First-principles data

AlH(CH3)2 adsorbed on Al-terminated RuAl(100) precovered with 1.9 chd per nm², 1.61 nm² cell, chd: 1,3-cyclohexadiene | rev-vdW-DF2 | shortest bond from adsorbate Al to surface Al 2.59 Å | shortest bond from adsorbate Al to surface Ru 2.65 Å | shortest bond from adsorbate C to surface Al 2.34 Å | shortest bond from adsorbate H to surface Al 1.75 Å | longest Al-C bond length within the adsorbate 2.08 Å | Al-H bond length within the adsorbate 1.76 Å